Computed values

formula; case; method; remark; result
amorphous InGaZnO4 with a low mass density of 4.75 g cm⁻³; O atom (bonded to 2 In and 1 Ga at 1.84 to 2.16 Å), defect-free, quenched sample 3; LAK on r2SCAN geometries; "such values missed their lab check; a learned potential made the glass"; ¹⁷O quadrupole coupling constant (C_Q) 5.43 MHz
amorphous In-Ga-Zn-O (In:Ga:Zn = 1:3:6); "O atom (neighbours Ga at 1.92 Å (which has 4 O), Zn at 1.99 Å (4 O), Zn at 2.01 Å (4 O), Zn at 2.07 Å (4 O); 2.55 Å from the defect) at an O vacancy (charge +2; the missing O was bonded to 4 Zn; nearest metals Zn at 2.2 Å, Zn at 2.3 Å, Zn at 2.5 Å, Zn at 2.6 Å and Zn at 2.7 Å)"; HSE06 on r2SCAN geometries; "such values missed their lab check; a learned potential made the glass"; "¹⁷O quadrupole coupling constant (C_Q) 2.80 MHz; electric field gradient asymmetry parameter 0.35"
amorphous In-Ga-Zn-O (In:Ga:Zn = 3:1:1); "O atom (bonded to 2 In and 2 Ga; 3.80 Å from the defect) at an O vacancy holding two H (charge +2; as one H on metal and a hydroxyl; the missing O was bonded to 1 In and 3 Zn; nearest metals In at 2.0 Å, Zn at 2.1 Å, Zn at 2.3 Å, Zn at 2.8 Å and Zn at 3.1 Å)"; LAK on r2SCAN geometries; "such values missed their lab check; a learned potential made the glass"; ¹⁷O quadrupole coupling constant (C_Q) 3.59 MHz
amorphous In-Ga-Zn-O (In:Ga:Zn = 3:1:2); "O atom (bonded to 1 In, 1 Ga and 2 Zn; 2.79 Å from the defect) at an O vacancy (charge +2; the missing O was bonded to 1 In and 3 Zn; nearest metals Zn at 2.2 Å, In at 2.3 Å, Zn at 2.5 Å, Zn at 2.5 Å and Zn at 3.4 Å)"; HSE06 on r2SCAN geometries; "such values missed their lab check; a learned potential made the glass"; ¹⁷O quadrupole coupling constant (C_Q) 2.45 MHz
amorphous In-Ga oxide (In:Ga = 2:1); "O atom (bonded to 2 In and 1 Ga; 2.30 Å from the defect) at an O vacancy holding one H (charge +1; as H on metal; the missing O was bonded to 2 In and 1 Ga; nearest metals Ga at 1.9 Å, In at 2.0 Å, In at 2.1 Å, Ga at 3.4 Å and In at 3.6 Å)"; r²SCAN; "such values missed their lab check; a learned potential made the glass"; "¹⁷O quadrupole coupling constant (C_Q) 3.63 MHz; electric field gradient asymmetry parameter 0.68"
a-In-Zn-O (cation ratio In:Zn = 1:1); "O atom (bonded to 2 In and 1 Zn; 2.86 Å from the defect) at an O vacancy (charge 0; the missing O was bonded to 2 In and 1 Zn; nearest metals In at 1.7 Å, Zn at 2.0 Å, In at 2.2 Å, In at 3.1 Å and Zn at 3.8 Å)"; r²SCAN; "such values missed their lab check; a learned potential made the glass"; "¹⁷O quadrupole coupling constant (C_Q) 5.82 MHz; electric field gradient asymmetry parameter 0.49"
amorphous In-Ga-Zn-O (In:Ga:Zn = 4:1:1); O atom (bonded to 3 In at 2.07 to 2.14 Å), defect-free, quenched sample 3; HSE06 on r2SCAN geometries; "such values missed their lab check; a learned potential made the glass"; ¹⁷O quadrupole coupling constant (C_Q) 2.90 MHz
amorphous In-Ga-Zn-O (In:Ga:Zn = 2:1:2); "O atom (bonded to 1 In, 1 Ga and 1 Zn; 2.67 Å from the defect) at interstitial H (charge -1; as a hydroxyl; nearest metals Ga at 2.3 Å, In at 2.4 Å, In at 2.6 Å, Zn at 2.7 Å and In at 2.9 Å)"; HSE06 on r2SCAN geometries; "such values missed their lab check; a learned potential made the glass; metals trap two of the electrons, and in HSE06 such forms are almost never as stable as charge +1"; ¹⁷O quadrupole coupling constant (C_Q) 4.88 MHz
a-In-Zn-O (cation ratio In:Zn = 1:3); "O atom (bonded to 1 In and 3 Zn; 2.70 Å from the defect) at interstitial H (charge -1; as a hydroxyl; nearest metals Zn at 2.4 Å, Zn at 2.5 Å, Zn at 2.6 Å, Zn at 2.6 Å and Zn at 2.7 Å)"; HSE06 on r2SCAN geometries; "such values missed their lab check; a learned potential made the glass; it may ionize in a larger cell; metals trap two of the electrons, and in HSE06 such forms are almost never as stable as charge +1"; ¹⁷O quadrupole coupling constant (C_Q) -1.70 MHz
a-In-Ga-O (cation ratio In:Ga = 1:1); "O atom (bonded to 2 In and 2 Ga; to 1 In and 2 Ga without the defect; 2.60 Å from the defect) at interstitial H (charge +1; as a hydroxyl; nearest metals In at 2.6 Å, Ga at 2.8 Å, In at 2.8 Å, Ga at 3.0 Å and Ga at 3.0 Å)"; HSE06 on r2SCAN geometries; "such values missed their lab check; a learned potential made the glass"; ¹⁷O quadrupole coupling constant (C_Q) 4.12 MHz
amorphous In-Ga-Zn-O (In:Ga:Zn = 2:1:1); "O atom (bonded to 2 Ga and 2 Zn; 3.32 Å from the defect) at interstitial H (charge -1; as H on metal; nearest metals Ga at 1.7 Å, Ga at 1.7 Å, Ga at 2.8 Å, Ga at 3.1 Å and Zn at 3.3 Å)"; HSE06 on r2SCAN geometries; "such values missed their lab check; a learned potential made the glass; usually not the lowest form at this charge"; ¹⁷O quadrupole coupling constant (C_Q) -3.30 MHz
amorphous In-Ga-Zn-O (In:Ga:Zn = 5:1:3); "O atom (bonded to 2 In and 1 Ga; 2.67 Å from the defect) at an O vacancy holding two H (charge +2; as one H on metal and a hydroxyl; the missing O was bonded to 3 In and 1 Ga; nearest metals Ga at 1.8 Å, In at 2.3 Å, In at 2.3 Å, In at 2.3 Å and In at 3.5 Å)"; LAK on r2SCAN geometries; "such values missed their lab check; a learned potential made the glass"; ¹⁷O quadrupole coupling constant (C_Q) 4.68 MHz